Computed values

benzotriazole adsorbed on bare NiAl(110), coverage 1.08 per nm², intact
functional: vdW-DF2
shortest adsorbate–surface N–Ni distance: 2.00 Å

CH3NH2 adsorbed on Ni(111)
functional: rev-vdW-DF2
shortest N-Ni distance (adsorbate N, surface Ni): 2.02 Å
C-H bond length of the adsorbed species: 1.10 Å
C-N bond length of the adsorbed species: 1.48 Å
N-H bond length of the adsorbed species: 1.03 Å